Task: estimate the HSE06 on r2SCAN geometries result for an extra Na atom in amorphous Y2O3 (charge +1, Fermi level at mid-gap, mean over cells' lowest sites) (remark: not checked against measurements; a learned potential made the glass; the glass settled further in some cells).
Answer: solution energy relative to an isolated Na atom -2.56 eV

Q: What does r2SCAN+rVV10 on r2SCAN geometries give for interstitial Ru in a-Si:H with 10 at.% H (-1 charge state, Fermi level at the middle of the gap, averaged over supercells using the most stable site in each) (remark: not checked against measurements; a learned potential made the glass; an electronic state is unsure; the glass settled further in some cells)?
A: The formation energy with μ_Ru = E(bulk Ru) is -0.73 eV and the solution energy relative to an isolated Ru atom is -7.40 eV.

Task: estimate the PBEsol on r2SCAN geometries result for substitutional Si (SiTi) in Ti (titanium) [P63/mmc] (remark: not checked against measurements).
Answer: heat of solution of Si from bulk silicon -1.68 eV

Task: estimate the r2SCAN+rVV10 result for one CO molecule in SiOCN glass (H atomic fraction 11%, model stoichiometry Si40O40N18C10H14) (lowest-energy interstitial site of one cell, centre 3.09 Å from the nearest pristine host atom, shortest contact with the host C···H 2.60 Å) (remark: not checked against measurements; the glass is a bond-switching model; for the intact gas, which may also react with the glass).
Answer: incorporation energy E_inc (free-gas reference, negative means bound) -0.32 eV and ZPE correction to E_sol 0.03 eV

Task: estimate the rev-vdW-DF2 on r2SCAN+rVV10 geometries result for one He atom in amorphous phase of Ta2O5 (lowest-energy interstitial site of one cell, centre 2.79 Å from the nearest pristine host atom, shortest contact with the host He···O 2.80 Å) (remark: not checked against measurements; a learned potential made the glass).
Answer: incorporation energy E_inc (free-gas reference, negative means bound) -0.02 eV

Q: What does r2SCAN on r2SCAN+rVV10 geometries give for one NO molecule in a-SiC:H with 42 at.% H (modeled as Si40C44H60) (lowest-energy interstitial site of one cell, centre 2.46 Å from the nearest pristine host atom, shortest contact with the host O···H 2.46 Å) (remark: not checked against measurements; the glass is a bond-switching model; the search can miss sites where the gas takes an electron or reacts)?
A: The incorporation energy E_inc (free-gas reference, negative means bound) is -0.07 eV.

Task: estimate the PBEsol on rescaled r2SCAN geometries result for an O interstitial (O_i) in Mo (molybdenum) [Im-3m] (O absorbed from O2 gas into its preferred site, coordinated to 6 Mo) (remark: the same calculation in r2SCAN missed its lab check on heats of solution).
Answer: solution energy without ZPE correction -0.25 eV and solution energy including r2SCAN zero-point energy -0.24 eV

Q: What does RPBE on r2SCAN geometries give for W_i in amorphous Ir45Ta55 (largest interstitial voids as initial sites, relaxed, arithmetic mean over sites) (remark: not checked against measurements; a learned potential made the glass)?
A: The formation energy with μ_W = E(bulk W) is 0.70 eV and the solution energy at the saddle point of the lowest-barrier hop, relative to bulk W is 2.21 eV.